DFT results

Au3In [Pmmn], +2.25% biaxial strain in the (001) plane | vdW-DF-cx | electronic density of states near the Fermi level (within about 0.2 eV): 0.323 states/eV per atom